Computed values

When a 4-atom Al cluster on bare TaC(100) (lowest flat-lying form) is calculated with r2SCAN+rVV10, the shortest Al-Al bond length in the cluster is 2.96 Å, the shortest distance to a surface C atom is 2.03 Å, the net Bader charge of the cluster is 2.26 e, the total Hirshfeld spin moment of the cluster is 0.0 μ_B and the adhesion energy from a single-point free-cluster reference at the supported geometry (positive if bound) is 9.01 eV.